Computed values

- amorphous-phase InGaZnO₄, In atom (bonded to 6 O; 2.82 Å from the defect) at interstitial H (charge -1; as a hydroxyl; nearest metals Zn at 2.4 Å, Zn at 2.5 Å, Ga at 2.5 Å, Ga at 2.5 Å and In at 2.8 Å): r2SCAN (remark: such values missed their lab check, which had only other elements; a learned potential made the glass; metals trap two of the electrons, and in HSE06 such forms are almost never as stable as charge +1) QCC C_Q for In-115 130 MHz, EFG asymmetry parameter η 0.45